DFT results

1. Be4Si2C5 (space group #164): r2SCAN meta-GGA bulk elastic modulus 203 GPa
2. Zn4As8O7 (space group #143): r2SCAN+rVV10 bulk elastic modulus 30 GPa
3. Sc2OsB2 (space group Cmmm): r2SCAN meta-GGA bulk elastic modulus 183 GPa
4. Sr2SiB2O7 (space group P-421m): r2SCAN meta-GGA bulk elastic modulus 145 GPa